{"compound": "Al₂As₂CaO₇", "space_group": "R32", "method": "AFQMC on cohesion (with the RPA's size correction)", "E_coh (AFQMC) [eV atom⁻¹]": 5.39, "ratio of the correlation contribution to the total cohesive energy [%]": 36.6}